{"formula": "SiC", "sg": "#216", "case": "interstitial H at the intrinsic stacking fault on (111), q = +1, with respect to the lowest-energy bulk site on the polar fault's low-energy side", "xc": "HSE06 on r2SCAN geometries (VASP)", "remark": "not checked against measurements; uncertain by about 0.01 eV from the potential step across the fault", "E_site (2.1 Å from the fault midplane toward the cation face, neighbors: 1 C) [eV]": 0.032, "E_site (4.0 Å from the fault midplane toward the cation face, neighbors: 1 C) [eV]": -0.018}